First-principles data

When an O atom (neighbours Ga at 2.06 Å (which has 5 O), Zn at 2.12 Å (4 O), In at 2.22 Å (5 O), In at 2.41 Å (4 O), In at 2.55 Å (5 O); 5.05 Å from the defect) at an O vacancy holding one H (charge 0; as H on metal; the missing O was bonded to 1 In, 1 Ga and 1 Zn; nearest metals Zn at 1.4 Å, Ga at 2.0 Å, In at 3.0 Å, In at 3.2 Å and Ga at 3.3 Å) in InGaZnO4 quenched into the amorphous state at 270 K ps⁻¹ is calculated with LAK on r2SCAN geometries (remark: not checked against measurements; a learned potential made the glass; it may ionize in a larger cell; this form is never the stable one in HSE06), the ¹⁷O a_iso is -91.0 MHz, the principal ¹⁷O HFCC (smallest in magnitude) is -76.0 MHz, the ¹⁷O HFC tensor principal value of intermediate magnitude is -76.0 MHz and the ¹⁷O hyperfine tensor eigenvalue of greatest magnitude is -120 MHz.